At the r2SCAN level, YInTe2 (No. 166) shows a magnetic moment of 0.00 μ_B/atom.
At the r2SCAN+rVV10 level, AgBi3 (No. 44) shows a magnetic moment of 0.00 μ_B/atom.